First-principles data

We ran PBEsol on Ag₃Pd₅ [Cmmm] (+1.6% [010] uniaxial strain, lateral dimensions fixed) (remark: without LO-TO splitting) and found that its ω_max(Γ) is 205 cm⁻¹.